Simulation summary

At the r2SCAN meta-GGA level, HfMo2 on a Ge(111) substrate shows an interfacial energy γ of 0.38 J m⁻².
According to r2SCAN meta-GGA, Os on Ga2AsP(001) has an interfacial energy γ of 2.00 J m⁻².
At the r2SCAN meta-GGA level, WSi2 on CdSe(0001) shows an interfacial energy γ of 1.90 J m⁻².
According to r2SCAN meta-GGA, Ti2Ga on a Si(001) substrate has an interfacial energy γ of 0.44 J m⁻².